Computed values

* zinc telluride, -1% equibiaxial strain in (001): LAK E_strain 0.947 meV atom⁻¹, mean biaxial stress (tension positive) -0.625 GPa
* SSe3W2 (Pmn2_1, no. 31), -1.5% equibiaxial strain in (001): PBE+D3(BJ) longest center-to-vertex distance in the W coordination polyhedron 2.531 Å, strain component in the direction normal to (001) 0.583 %
* indium sulfide (R-3m, no. 166), ε_[1-100] = -1%, uniaxial: PET-OMat-S+D3(BJ) (machine-learned potential) E_strain 0.652 meV atom⁻¹, uniaxial stress σ (positive in tension) -0.952 GPa
* Mo2SSe3, 2D slab: rev-vdW-DF2 lowest zone-centre optic mode frequency (negative when imaginary) 115.0 cm^-1
* CoNi2Ru (F-43m, no. 216): PET-OMat-S (machine-learned potential) cell volume per atom 11.9 Å³ per atom
* Li2NbO6Ta (R-3, no. 148), ε_[0001] = +3%, uniaxial: HSE06@PBE calculated lowest direct band-gap energy E_dir 4.779 eV
* Al2O6SrZr (I-42m, no. 121), 10 GPa: GW (G0W0 from PBE) calculated band gap 4.51 eV
* K3Cl2Br (Immm): PBE static k value 5.8
* B2C2Gd (P4/mbm, no. 127): r2SCAN electronic density of states near the Fermi level (within about 0.2 eV) 0.177 states/eV per atom, DOS spin polarization near EF 3.22 %, maximum local spin moment 6.779 Bohr magnetons
* SeTe3W2 (Pm, no. 6), ε_[010] = +1.5%, uniaxial: r2SCAN+D3(BJ) electronic density of states near the Fermi level (within about 0.4 eV) 0.221 states/eV per atom, E_strain 2.119 meV atom⁻¹, uniaxial stress σ (positive in tension) 1.754 GPa
* AgAs2CuSe2 (Pmn2_1, no. 31): PBE electronic density of states near the Fermi level (within about 0.4 eV) 0.156 states/eV per atom
* CdSe2Zn (P-4m2, no. 115): AM05 CBM effective mass 0.08 mₑ